Computed values

Task: estimate the GAM result for zincblende indium bismuthide.
Answer: calculated Eg 0.0 eV

Q: What does DFT-HSE06 give for Zr2Rh2Au intermetallic in P4/mbm, tetragonal?
A: The calculated Eg is 0.0 eV.

Task: estimate the DFT-HSE06 result for the (1 0 0) surface of Nb2Au intermetallic in P4/nmm, tetragonal (d_slab = 10.1 Å).
Answer: calculated Eg 0.0 eV

Q: What does DFT-HSE06 give for a (11-20)-oriented slab of RhCo3Pt intermetallic (around 8 Å in thickness)?
A: The calculated Eg is 0.0 eV.

Q: What does DFT-HSE06 give for a (10-10)-oriented slab of Ba7Sr4Ca intermetallic (approximately 12 Å thick, indexed in the ordered unit cell, with Rb on the outermost Ba sites)?
A: The calculated Eg is 0.0 eV.

Task: estimate the PBEsol+DMFT result for TaVSi2AsP in P4mm, tetragonal.
Answer: calculated Eg 0.0 eV

Task: estimate the HISS+SOC result for VRh2 intermetallic in Fmmm, orthorhombic.
Answer: calculated Eg 0.0 eV

Task: estimate the DFT-PBEsol result for the (1 0 0) surface of ordered In0.4Ga0.6Sb in I-4m2, tetragonal (d_slab = 6.7 Å).
Answer: calculated Eg 0.0 eV
As measured, bulk In0.4Ga0.6Sb (alloy, F-43m) has a band gap of 0.4 eV (polycrystal, 300 K, electrical and optical).

Q: What does HSE06+D3(BJ) give for a nanosheet of Ti2Pt3S5Se5 in Cm, monoclinic (2L) (remark: doubtful: the cells may differ in a second way, such as a distortion that only some of them made, so their differences needn't come from the stated change)?
A: The calculated Eg is 0.8 eV.

Task: estimate the DFT-HSE06 result for the (10-10) surface of Ni5Al in P-62m (3.7 Å film).
Answer: calculated Eg 0.0 eV

Task: estimate the DFT-HSE06 result for the (11-20) surface of NaBeP (sodium beryllium phosphide) in P63/mmc, hexagonal (d_slab = 5.5 Å).
Answer: calculated Eg 2.2 eV

Task: estimate the DFT-HSE06 result for Cu4In intermetallic in Imma, orthorhombic.
Answer: calculated Eg 0.0 eV

Task: estimate the HSEsol result for a nanosheet of Zr3SSe5 in P31m, trigonal (2L).
Answer: calculated Eg 1.2 eV

Task: estimate the r2SCAN+D3(BJ) result for ordered SnSTe0.25Se0.75 in Pm, monoclinic.
Answer: calculated Eg 0.0 eV

Q: What does mBEEF give for the (0 0 1) surface of strontium selenate (SrSeO4) in P21/c, monoclinic (d_slab = 6.9 Å)?
A: The calculated Eg is 4.6 eV.

Q: What does DFT-HSE06 give for the (10-10) surface of ScRhAs (scandium rhodium arsenide) in P-62m, hexagonal (d_slab = 5.7 Å)?
A: The calculated Eg is 0.0 eV.

Q: What does DFT-HSE06 give for Sr2TcO4 (strontium technetium oxide) in I4/mmm, tetragonal?
A: The calculated Eg is 0.0 eV.

Task: estimate the HISS result for Pt3Cu4Sn intermetallic in P-1, triclinic.
Answer: calculated Eg 0.0 eV

Task: estimate the DFT-HSE06 result for the (11-20) surface of Ti4NiGaN2 (titanium nickel gallium nitride) in P-6m2, hexagonal (d_slab = 4.4 Å).
Answer: calculated Eg 0.0 eV

Q: What does r2SCAN+rVV10 give for strontium orthosilicate (Sr2SiO4) in Fddd, orthorhombic?
A: The calculated Eg is 4.5 eV.

Q: What does DFT-PBEsol give for a (001)-oriented slab of YAuSi (yttrium gold silicide) (approximately 12 Å thick, indexed in the ordered unit cell, with Gd on the outermost Y sites)?
A: The calculated Eg is 0.0 eV.

Q: What does DFT-HSE06 give for the (110) surface of YScAuAg in F-43m (4.9 Å film)?
A: The calculated Eg is 0.0 eV.

Task: estimate the DFT-r2SCAN result for the (1 1 1) surface of Hf3Si (hafnium silicide) in Pm-3m, cubic (d_slab = 9.7 Å).
Answer: calculated Eg 0.0 eV

Task: estimate the HSE12s result for the (0 0 1) surface of Ta3Mo intermetallic in P4/nmm, tetragonal (d_slab = 13.0 Å).
Answer: calculated Eg 0.0 eV